DFT results

aqueous-phase scission of the germanium–oxygen bond in Ge(OH)F2-OGe(OH)3 (a molecular model for GeO2) by H3PO4, 1 M etchant, 3 more waters treated explicitly, associative channel
functional: ωB97M-V/C-PCM//B3LYP-D4
remark: this method missed its lab check
Gibbs energy of the third intermediate relative to the separated reactants (adduct, 25 °C): -10.3 kJ/mol
Gibbs energy of the fourth intermediate relative to the separated reactants (adduct, 25 °C): 8.8 kJ/mol
Gibbs energy of the fifth transition state relative to the separated reactants (Ge-O breaks, 25 °C): 10.4 kJ/mol
Gibbs energy of the product complex relative to the separated reactants (25 °C): 9.7 kJ/mol

the aqueous cleavage of the Si-N bond of Si(NH2)F2-NHSiH3 (a cluster model of silicon nitride) by F⁻, 3 further explicit waters, etchant at 1 mol/L, associative path
functional: r2SCAN-D4/SMD//B3LYP-D4
remark: this method missed its lab check
Gibbs energy of the third intermediate relative to the separated reactants (adduct, 25 °C): -23.6 kJ/mol
Gibbs energy of the fourth transition state relative to the separated reactants (Si-F forms, 25 °C): 11.3 kJ/mol
Gibbs energy of the fourth intermediate relative to the separated reactants (adduct, 25 °C): -23.7 kJ/mol
Gibbs energy of the fifth intermediate relative to the separated reactants (adduct, 25 °C): -3.7 kJ/mol
Gibbs energy of the sixth transition state relative to the separated reactants (H transfer, 25 °C): 0.1 kJ/mol
Gibbs energy of the sixth intermediate relative to the separated reactants (adduct, 25 °C): 5.3 kJ/mol

Si(OSiH3)3-NHSiH3 + F⁻ reaction in water (Si–N cleavage, silicon oxynitride cluster model), 1 M etchant, 3 more waters treated explicitly, associative channel
functional: LC-ωPBE-D3(BJ)/SMD//B3LYP-D4
remark: this method missed its lab check
Gibbs energy of the third intermediate relative to the separated reactants (adduct, 25 °C): 31.8 kJ/mol
Gibbs energy of the fourth transition state relative to the separated reactants (Si-N breaks, 25 °C): 46.3 kJ/mol
Gibbs energy of the product complex relative to the separated reactants (25 °C): 15.7 kJ/mol

the aqueous cleavage of the Si-N bond of Si(NH2)3-NHCH3 (a cluster model of SiCN) by H3PO4, 3 further explicit waters, etchant at 1 mol/L, associative path
functional: LC-ωPBE-D3(BJ)/SMD//B3LYP-D4
remark: this method missed its lab check
Gibbs energy of the third intermediate relative to the separated reactants (adduct, 25 °C): -97.8 kJ/mol
Gibbs energy of the fourth transition state relative to the separated reactants (Si-N breaks, 25 °C): -50.7 kJ/mol
Gibbs energy of the product complex relative to the separated reactants (25 °C): -154.7 kJ/mol

aqueous cleavage of the Si-H bond of Si(SiH3)(NH2)(OH)-H (a cluster model of silicon with nitrogen) by F⁻, 1 M etchant, 3 more waters treated explicitly, associative channel
functional: ωB97M-V/C-PCM//B3LYP-D4
remark: this method missed its lab check
Gibbs energy of the third intermediate relative to the separated reactants (adduct, 25 °C): 14.0 kJ/mol
Gibbs energy of the fourth transition state relative to the separated reactants (Si-H breaks, 25 °C): 63.8 kJ/mol
Gibbs energy of the fourth intermediate relative to the separated reactants (with the bond broken and a new group on the center, 25 °C): 25.4 kJ/mol
Gibbs energy of the fifth transition state relative to the separated reactants (H transfer, 25 °C): 28.5 kJ/mol
Gibbs energy of the product complex relative to the separated reactants (25 °C): -62.2 kJ/mol

attack of aqueous F⁻, accompanied by NH4⁺, on SiO2 (modeled by the Si(OH)F2-OSiH3 cluster) with rupture of the Si–O bond, reactants plus 3 explicit H2O, preformed etchant complex conc. 1 M, associative mechanism
functional: LC-ωPBE-D3(BJ)/SMD//B3LYP-D4
remark: this method missed its lab check
Gibbs energy of the third intermediate relative to the separated reactants (adduct, 25 °C): 33.5 kJ/mol
Gibbs energy of the product complex relative to the separated reactants (25 °C): -1.9 kJ/mol

attack of aqueous F⁻, accompanied by NH4⁺, on SiO2 (modeled by the Si(OSiH3)2F-OSiH3 cluster) with rupture of the Si–O bond, reactants plus 3 explicit H2O, preformed etchant complex conc. 1 M, associative mechanism
functional: ωB97M-V/SMD//B3LYP-D4
remark: this method missed its lab check
Gibbs energy of the third intermediate relative to the separated reactants (adduct, 25 °C): 50.1 kJ/mol
Gibbs energy of the fourth intermediate relative to the separated reactants (adduct, 25 °C): 48.3 kJ/mol
Gibbs energy of the fourth transition state relative to the separated reactants (Si-O breaks, 25 °C): 55.6 kJ/mol
Gibbs energy of the product complex relative to the separated reactants (25 °C): 15.1 kJ/mol

the aqueous cleavage of the Si-O bond of Si(OH)F2-OSiH3 (a cluster model of SiO2) by NH2OH (by its O), 3 further explicit waters, etchant at 1 mol/L, associative path
functional: ωB97M-V/C-PCM//B3LYP-D4
remark: this method missed its lab check
Gibbs energy of the third intermediate relative to the separated reactants (adduct, 25 °C): 52.6 kJ/mol
Gibbs energy of the fourth transition state relative to the separated reactants (Si-O breaks, 25 °C): 51.3 kJ/mol
Gibbs energy of the product complex relative to the separated reactants (25 °C): 12.6 kJ/mol

bond-cleaving attack of HF, accompanied by AcOH, on the Si–N bond of the Si3N4 cluster model SiF3-N(SiH3)2 in water, reactants plus 3 explicit H2O, preformed etchant complex conc. 1 M, associative mechanism
functional: ωB97M-V/SMD//B3LYP-D4
remark: this method missed its lab check
Gibbs energy of the third intermediate relative to the separated reactants (adduct, 25 °C): -34.4 kJ/mol
Gibbs energy of the fourth intermediate relative to the separated reactants (adduct, 25 °C): -21.4 kJ/mol
Gibbs energy of the fifth transition state relative to the separated reactants (Si-N breaks, 25 °C): -11.6 kJ/mol
Gibbs energy of the product complex relative to the separated reactants (25 °C): -38.5 kJ/mol

the aqueous cleavage of the Si-N bond of Si(NH2)2F-NHSiH3 (a cluster model of silicon nitride) by acid hydrolysis with H3O⁺, 2 further explicit waters, etchant at 1 mol/L, associative path
functional: ωB97M-V/C-PCM//B3LYP-D4
remark: this method missed its lab check
Gibbs energy of the third intermediate relative to the separated reactants (adduct, 25 °C): -70.4 kJ/mol
Gibbs energy of the fourth transition state relative to the separated reactants (2 H transfers, 25 °C): -42.1 kJ/mol
Gibbs energy of the fourth intermediate relative to the separated reactants (adduct, 25 °C): -114.3 kJ/mol
Gibbs energy of the fifth transition state relative to the separated reactants (Si-N breaks, 25 °C): -97.4 kJ/mol
Gibbs energy of the product complex relative to the separated reactants (25 °C): -125.7 kJ/mol

H2SO4-mediated Ge–O cleavage of Ge(OH)3-OSiH3 in water (cluster model for the oxide of SiGe), reactants plus 3 explicit H2O, preformed etchant complex conc. 1 M, associative mechanism
functional: PBE0-D3(BJ)/SMD//B3LYP-D4
remark: this method missed its lab check
Gibbs energy of the third intermediate relative to the separated reactants (adduct, 25 °C): 33.1 kJ/mol
Gibbs energy of the fourth transition state relative to the separated reactants (Ge-O breaks, 25 °C): 40.9 kJ/mol
Gibbs energy of the product complex relative to the separated reactants (25 °C): 34.1 kJ/mol

attack of two HF molecules in water that cleaves the Zr–O bond of Zr(OH)3-OZr(OH)3 (a molecular model of ZrO2), 3 extra explicit H2O, [preassociated etchant] = 1 M, via initial coordination of the entering group to the metal
functional: r2SCAN-D4/SMD//B3LYP-D4
remark: this method missed its lab check; includes the metal's uptake of water; the metal may hold too few waters; forms with a further bridge, which can be much lower, were left out
Gibbs energy of the third intermediate relative to the separated reactants (with the bond whole and a new group other than water on the metal, 25 °C): -132.9 kJ/mol
Gibbs energy of the fourth transition state relative to the separated reactants (Zr-O breaks, 25 °C): -126.3 kJ/mol
Gibbs energy of the product complex relative to the separated reactants (25 °C): -131.5 kJ/mol

H2SO4-assisted Si(NHSiH3)2(OH)-NHSiH3 + H2O reaction (aqueous Si–N cleavage, silicon nitride cluster model), reactants plus 3 explicit H2O, preformed etchant complex conc. 1 M, associative mechanism
functional: PBE0-D3(BJ)/SMD//B3LYP-D4
remark: this method missed its lab check
Gibbs energy of the third intermediate relative to the separated reactants (adduct, 25 °C): -0.6 kJ/mol
Gibbs energy of the fourth transition state relative to the separated reactants (Si-N breaks, 25 °C): 10.6 kJ/mol
Gibbs energy of the product complex relative to the separated reactants (25 °C): -44.5 kJ/mol

H3PO4-assisted Si(NH2)F2-NH2 + H2O reaction (aqueous Si–N cleavage, silicon nitride cluster model), 1 M etchant, 3 more waters treated explicitly, associative channel
functional: r2SCAN-D4/SMD//B3LYP-D4
remark: this method missed its lab check
Gibbs energy of the third intermediate relative to the separated reactants (adduct, 25 °C): -88.5 kJ/mol
Gibbs energy of the fourth intermediate relative to the separated reactants (adduct, 25 °C): -97.8 kJ/mol
Gibbs energy of the fifth transition state relative to the separated reactants (Si-O breaks, 25 °C): -43.8 kJ/mol
Gibbs energy of the fifth intermediate relative to the separated reactants (adduct, 25 °C): -63.9 kJ/mol
Gibbs energy of the sixth transition state relative to the separated reactants (Si-O forms and H transfer, 25 °C): -44.3 kJ/mol
Gibbs energy of the sixth intermediate relative to the separated reactants (adduct, 25 °C): -93.0 kJ/mol

the aqueous cleavage of the Si-O bond of SiF3-OPO(OH)2 (a cluster model of phosphosilicate glass) by HF2⁻, 3 further explicit waters, etchant at 1 mol/L, associative path
functional: LC-ωPBE-D3(BJ)/SMD//B3LYP-D4
remark: this method missed its lab check
Gibbs energy of the third intermediate relative to the separated reactants (adduct, 25 °C): -81.8 kJ/mol
Gibbs energy of the fourth transition state relative to the separated reactants (Si-O breaks and H transfer, 25 °C): -49.5 kJ/mol
Gibbs energy of the fourth intermediate relative to the separated reactants (adduct, 25 °C): -73.0 kJ/mol
Gibbs energy of the fifth transition state relative to the separated reactants (Si-F forms and H transfer, 25 °C): -45.9 kJ/mol
Gibbs energy of the fifth intermediate relative to the separated reactants (adduct, 25 °C): -99.5 kJ/mol
Gibbs energy of the sixth transition state relative to the separated reactants (Si-O breaks, 25 °C): -70.0 kJ/mol

aqueous-phase hydrolysis of the Si-O linkage by H3O⁺ in the SiF3-OSi(OH)3 cluster representing SiO2, 1 M etchant, 3 more waters treated explicitly, associative channel
functional: LC-ωPBE-D3(BJ)/SMD//B3LYP-D4
remark: this method missed its lab check; probably too high, as the hydronium must stay beside the bond
Gibbs energy of the third intermediate relative to the separated reactants (adduct, 25 °C): 61.0 kJ/mol
Gibbs energy of the fourth transition state relative to the separated reactants (Si-O breaks, 25 °C): 72.7 kJ/mol
Gibbs energy of the product complex relative to the separated reactants (25 °C): 52.6 kJ/mol